Simulation summary

1. underdense amorphous InGaZnO4 of density 4.75 g/cm³, Zn atom (bonded to 4 O; 3.19 Å from the defect) at interstitial H (charge -1; as a hydroxyl; nearest metals In at 2.5 Å, Zn at 2.5 Å, In at 2.8 Å, Ga at 2.9 Å and In at 3.0 Å): DFT (r2SCAN) (remark: such values missed their lab check; a learned potential made the glass; metals trap two of the electrons, and in HSE06 such forms are almost never as stable as charge +1; the sign means little, as η is near 1) electric quadrupole interaction constant C_Q(⁶⁷Zn) 17.8 MHz, electric field gradient asymmetry parameter 0.99